formula & symmetry & case & theory & remark & result \\
\hline
Mg2ZnO3 & P-3m1, #164 & ε_biax = +2.4% in the (0001) plane & r2SCAN+D4 & - & elastic strain energy 12.74 meV atom⁻¹; average in-plane stress (tensile positive) 8.761 GPa \\
TiSnS4 & - & sheet, +2.4% biaxial strain in its plane & DFT-r2SCAN & - & electron affinity (EA) 6.44 eV \\
ordered Hf0.5Ti0.5O2 & P2/c, #13 & - & rSCAN & - & calculated Eg^dir 3.498 eV \\
Na2ZnHfO4 & C2/m, #12 & - & DFT-PBEsol & doubtful & orientationally averaged effective hole mass (harmonic average) 1.265 m_e \\
Hg3S2Se & P3m1, #156 & - & MACE-MPA-0 (machine-learned potential) & - & lowest zone-center optical phonon frequency (negative if imaginary) 15.76 cm^-1 \\
HgZn5Te6 & Cm, #8 & (100) in-plane biaxial strain of -3%, no out-of-plane cell relaxation & HSE06@PBE & - & calculated Eg^dir 1.845 eV \\
ordered In0.5Ga0.5Se & R3m, #160 & +4.5% axial strain in the [1-100] direction & r2SCAN+D3(BJ) & - & calculated electronic band gap 0.52 eV \\
Cd2SSe & Cm & -0.5% biaxial strain in the (100) plane & DFT-PBE & - & calculated Eg^dir 0.718 eV \\
Ga4As2NSb & Pm & - & DFT-PBE & - & mean first-shell distance ⟨R⟩ for the Ga site 2.296 Å \\
Ca2SrP2O8 & R-3m & +1.2% uniaxial strain along [0001] & DFT-PBEsol & - & calculated Eg^dir 5.422 eV \\
BaPbSn2O6 & P4/mmm, #123 & - & SevenNet-l3i5 (machine-learned potential) & without LO-TO splitting & ω_max(Γ) 667 cm^-1 \\
Zn2SeTe & P3m1 & - & DFT-r2SCAN & - & cell volume per atom 25.4 Å³/atom \\
ordered Sn0.75Ge0.25S0.125Se0.625Te0.25 & Pm, #6 & - & DFT-r2SCAN & - & formation enthalpy -0.32 eV per atom \\
ZrNiGeSi & Pmn21, #31 & - & DFT-PBEsol & - & calculated electronic band gap 0.00 eV \\
Au2Ag2SnSb & Pmm2, #25 & - & DFT-PBEsol & - & density 10.64 g/cm3; mean NN distance 2.764 Å; unit-cell edge length a 4.601 Å; cell length b 4.718 Å; c-axis lattice parameter 12.22 Å; mean Ag-site bond distance (CN = 4) 2.780 Å \\
ordered Hf0.75Zr0.25C & Cmmm, #65 & +1.5% axial strain in the [100] direction & DFT-PBEsol & - & cell volume per atom 12.4 Å³/atom \\